* a-Si21.4Al19O36.4N23.3: r2SCAN+rVV10 (remark: a learned potential made the glass) mass per unit volume 2.951 g/cm³, Young modulus 171 GPa, average number of nearest neighbors per cation 4.16, average bond length d_avg 1.761 Å, E_form -2.27 eV atom⁻¹
* amorphous Si57B30Ca13 oxynitride with 52% N: DFT (r2SCAN) (remark: a learned potential made the glass) static k value 7.08
* a-Si21.4Al9.8B5.1O60.5N3.2: DFT (r2SCAN) (remark: a learned potential made the glass) static k value 4.70
* a-Si31.4P1.7O66.9: r2SCAN with HSE06's shift (remark: a learned potential made the glass) calculated Tauc gap 7.59 eV, refractive index (633 nm) 1.464
* amorphous arsenic-tellurium-sulfur (41 at.% As, 8.3 at.% Te and 50.7 at.% S): r2SCAN+D3 (remark: a learned potential made the glass) E_form -0.0349 eV atom⁻¹
* a-In32.6Mg9.2O58.2: DFT (r2SCAN) (remark: a learned potential made the glass) static k value 14.7
* amorphous As14Si6Se59S21: r2SCAN+rVV10 (remark: a learned potential made the glass) mass per unit volume 3.672 g/cm³, Young modulus 11.8 GPa, mean coordination number 2.26, average bond length d_avg 2.313 Å, E_form -0.0708 eV atom⁻¹
* amorphous germanium-antimony-selenium (17 at.% Ge, 26 at.% Sb and 57 at.% Se): r2SCAN+rVV10 (remark: a learned potential made the glass) mass per unit volume 4.974 g/cm³, Young modulus 19.7 GPa, mean coordination number 2.64, average bond length d_avg 2.556 Å, E_form -0.167 eV atom⁻¹